tetragonal GeO$_{2}$(100)/hexagonal WSe$_{2}$(0001) by r²SCAN+rVV10 with HSE06 band edges -> valence band step from the substrate to the film -3.98 eV, conduction band step from the substrate to the film -1.65 eV
B3 BeTe(110)/tetragonal AgInS$_{2}$(110), fit 2 by r²SCAN+rVV10 with dielectric-dependent hybrid r²SCAN band edges (remark: this method missed its lab check) -> valence band step from the substrate to the film 0.33 eV, conduction band step from the substrate to the film 1.30 eV
F-43m InSb(110) on R-3m RbTbSe2(10-14) by r²SCAN+rVV10 with HSE06 band edges (remark: 4f levels left out) -> valence band step from the substrate to the film 1.25 eV, conduction band step from the substrate to the film -1.20 eV
orthorhombic YF$_{3}$(010)/orthorhombic In$_{4}$Te$_{3}$(010) by r²SCAN+rVV10 with HSE06 band edges -> valence band step from the substrate to the film -6.23 eV, conduction band step from the substrate to the film 3.62 eV